Computed values

- tetragonal La$_2$Pt$_3$HgSn$_4$ intermetallic (No. 115): optPBE-vdW volume per atom 24.3 A^3/atom
- FePd2Au (P4/mmm), (110) surface, 3.9 Å film: PBEsol average nearest-neighbor distance ⟨d$_{NN}$⟩ 2.568 Å, film thickness measured between the outermost atomic centers 2.029 Å, shortest interatomic distance 2.484 Å
- ordered In$_{0.5}$Ga$_{0.5}$Se$_{0.75}$Te$_{0.25}$, neutral selenium vacancy (site 3 of 3) in a sheet, periodic cell with 32 atoms: WC (remark: doubtful) EA 4.48 eV
- orthorhombic Ba$_2$Mg$_3$In$_4$Al intermetallic (No. 21), tin on the magnesium site (4-fold site), 1 out of 9: LDA (remark: doubtful: it includes the strain energy of another functional's geometry) substitutional energy -0.27 eV